When Cu1 Ga3 La1 (I4mm) is calculated with DFT (PBEsol), the formation enthalpy is -0.58 eV/atom.

We ran SevenNet-0 (machine-learned potential) on SrPbPt2F12 (R-3m) and found that its formation enthalpy is -2.02 eV/atom.